| compound | space group | system | theory | result | experiment |
|---|---|---|---|---|---|
| MgCd₂Hg₄Te₇ | P1, #1 | - | DFT-r2SCAN | lattice constant a 4.643 Å; lattice constant b 10.34 Å; lattice constant c 11.35 Å | - |
| GaAl7P7As | Cm | Sn substituting for Al (site 1 of 7), 1 in 14 | DFT-r2SCAN | lattice constant a 25.61 Å; lattice constant b 3.909 Å; lattice constant c 6.765 Å; mean distance from the doped site to its 4 nearest neighbours 2.551 Å; change in volume per atom 1.331 % | - |
| A15 Nb₃Te | - | Ga replacing Nb, 1-in-24 replacement | DFT-r2SCAN | lattice constant a 5.275 Å; mean distance from the doped site to its 14 nearest neighbours 3.081 Å; change in volume per atom 0.297 % | - |
| Y₃PdZn₃Ge₂ | P31m, #157 | - | DFT-r2SCAN | lattice constant a 6.941 Å; lattice constant c 4.220 Å | - |
| Cd₂ZnO₃ | Imm2, #44 | S replacing O (next to 3 Cd and 1 Zn), 16.7% S substitution | DFT-HSE06 | lattice constant a 3.520 Å; lattice constant b 10.84 Å; lattice constant c 4.983 Å; mean distance from the doped site to its 4 nearest neighbours 2.437 Å; change in volume per atom 7.742 % | - |
| HfTiNbSi6 | Imm2 | - | DFT-r2SCAN | lattice constant a 3.214 Å; lattice constant b 3.281 Å; lattice constant c 25.45 Å; density 6.037 g/cm³; mean distance to the nearest neighbour 2.651 Å; shortest distance between two atoms 2.611 Å | - |
| HfNi2Si2 | I4/mmm | Na substituting for Hf, 1 in 5 | DFT-r2SCAN | lattice constant a 3.761 Å; lattice constant c 9.563 Å; mean distance from the doped site to its 16 nearest neighbours 2.982 Å; change in volume per atom 1.377 % | - |
| PdPb2 | I4/mcm | - | DFT-r2SCAN | lattice constant a 6.929 Å; lattice constant c 5.906 Å; density 12.20 g/cm³; mean distance to the nearest neighbour 2.974 Å; shortest distance between two atoms 2.953 Å | a = 6.849, c = 5.833 Å (CuAl2 type, X-ray diffraction) |
| SrMnRhGe₂ | - | (100) surface slab, with a thickness of about 8 Å | DFT-PBEsol | lattice constant a 4.108 Å; lattice constant b 10.84 Å; mean distance to the nearest neighbour 2.563 Å; height between the outermost atoms 6.502 Å | - |
| Fr₂WOCl₅ | I4mm, #107 | - | DFT-r2SCAN | lattice constant a 7.246 Å; lattice constant c 10.78 Å; density 4.830 g/cm³; mean distance to the nearest neighbour 2.537 Å; shortest distance between two atoms 1.703 Å | - |
| LaNiO6I | P312 | - | DFT-HSE06 | lattice constant a 5.197 Å; lattice constant c 5.156 Å; density 5.789 g/cm³; mean distance to the nearest neighbour 1.956 Å; shortest distance between two atoms 1.872 Å | - |
| Co₈N | Fm3̄m, #225 | - | DFT-PBEsol | lattice constant a 7.091 Å; density 9.044 g/cm³; mean distance to the nearest neighbour 1.987 Å; shortest distance between two atoms 1.839 Å | - |
| SrNiGa₃ | I4mm, #107 | - | DFT-r2SCAN | lattice constant a 4.292 Å; lattice constant c 10.37 Å; density 6.179 g/cm³; mean distance to the nearest neighbour 2.570 Å; shortest distance between two atoms 2.404 Å | - |
| Zr5Te6 | P-3m1 | Sb substituting for Zr (site 1 of 4), 1 in 15 | DFT-r2SCAN | lattice constant a 12.05 Å; lattice constant c 7.108 Å; mean distance from the doped site to its 6 nearest neighbours 3.040 Å; change in volume per atom 2.969 % | - |
| CuGeNO | Pmc2₁, #26 | - | DFT-HSE06 | lattice constant a 3.072 Å; lattice constant b 6.709 Å; lattice constant c 5.235 Å; density 5.114 g/cm³; mean distance to the nearest neighbour 1.805 Å; shortest distance between two atoms 1.747 Å | - |
| LaPdNiSb₂ | P4/nmm, #129 | - | DFT-r2SCAN | lattice constant a 4.607 Å; lattice constant c 10.09 Å; density 8.491 g/cm³; mean distance to the nearest neighbour 2.737 Å; shortest distance between two atoms 2.508 Å | - |
| Y4ZnGa3 | Pmm2 | Si substituting for Ga (site 3 of 3), 1 in 12 | DFT-r2SCAN | lattice constant a 4.065 Å; lattice constant b 4.295 Å; lattice constant c 10.90 Å; mean distance from the doped site to its 2 nearest neighbours 2.555 Å; change in volume per atom -0.580 % | - |
| D03 Fe3Ga | Fm-3m | Zn substituting for Ga, 1 in 8 | DFT-r2SCAN | lattice constant a 5.796 Å; mean distance from the doped site to its 8 nearest neighbours 2.494 Å; change in volume per atom 0.077 % | - |
| CrAu8 | I4/mmm | Pd substituting for Au (next to 10 Au and 2 Cr), 1 in 24 | DFT-r2SCAN | lattice constant a 8.706 Å; lattice constant c 4.089 Å; mean distance from the doped site to its 12 nearest neighbours 2.875 Å; change in volume per atom -0.691 % | - |
| Co₂AgAl₄ | R3̄m, #166 | - | DFT-PBEsol | lattice constant a 2.783 Å; lattice constant c 43.08 Å; density 5.755 g/cm³; mean distance to the nearest neighbour 2.478 Å; shortest distance between two atoms 2.423 Å | - |
| Ag₂InAlTe₄ | I4̄, #82 | Ga replacing In, 1-in-5 replacement | DFT-r2SCAN | lattice constant a 6.431 Å; lattice constant c 12.40 Å; mean distance from the doped site to its 4 nearest neighbours 2.655 Å; change in volume per atom -1.012 % | - |
| W₂SSe₃ | P3m1, #156 | Cr replacing W (site 4 of 4), 1-in-12 replacement | r2SCAN+rVV10 | lattice constant a 3.259 Å; lattice constant c 25.90 Å; mean distance from the doped site to its 6 nearest neighbours 2.444 Å; change in volume per atom -0.659 % | - |
| Sr₂PdGe₂ | C2/m, #12 | - | DFT-r2SCAN | lattice constant a 11.51 Å; lattice constant b 4.461 Å; lattice constant c 11.25 Å; density 5.474 g/cm³; mean distance to the nearest neighbour 2.803 Å; β of the conventional cell 116.2 ° | - |
| WRh3 | P63/mmc | - | DFT-r2SCAN | lattice constant a 5.465 Å; lattice constant c 4.342 Å | a = 5.453, c = 4.35 Å (MgCd3 type, ordered by annealing at 1200 C, X-ray diffraction) |